First-principles data

Crystal  Space group  Theory  N(E<sub>F</sub>) [per eV per atom]
BiZrY  I4/mmm  r²SCAN+rVV10  0.80